DFT results

crystal  space group  system  method  atomic volume [Å³ per atom]
double perovskite Sr2AlTaO6  Fm-3m  at 2.5 GPa  PET-OMAD-S (machine-learned potential)  11.6